Task: estimate the MACE-MPA-0+D3(BJ) (machine-learned potential) result for InNa2AgO2 (I4mm).
Answer: lowest optical phonon at the zone centre (negative if imaginary) 42.27 cm⁻¹

Q: What does PBE+D3(BJ) give for AuBr4Ga (C2/m, no. 12)?
A: The lowest optical phonon at the zone centre (negative if imaginary) is -72.25 cm⁻¹.

Task: estimate the LAK result for MgZnO2 (P4/mmm) (remark: doubtful).
Answer: lowest optical phonon at the zone centre (negative if imaginary) 181.3 cm⁻¹

Task: estimate the GFN1-xTB (tight binding) result for GeSi7 (Pmm2, no. 25) (at a pressure of 1 GPa).
Answer: lowest optical phonon at the zone centre (negative if imaginary) 90.75 cm⁻¹

Task: estimate the MACE-MPA-0 (machine-learned potential) result for ZrO2 (Fm-3m) (on the lattice of CeO2).
Answer: lowest optical phonon at the zone centre (negative if imaginary) -154.3 cm⁻¹

Task: estimate the PBE+D3(BJ) result for GaInTe2 (R3m, no. 160).
Answer: lowest optical phonon at the zone centre (negative if imaginary) 38.15 cm⁻¹

Task: estimate the MACE-MPA-0 (machine-learned potential) result for Al7MoRh3W (P312, no. 149).
Answer: lowest optical phonon at the zone centre (negative if imaginary) 66.41 cm⁻¹

Q: What does PET-OMat-S (machine-learned potential) give for CaGe4S5 (I4/mmm, no. 139)?
A: The lowest optical phonon at the zone centre (negative if imaginary) is -126.9 cm⁻¹.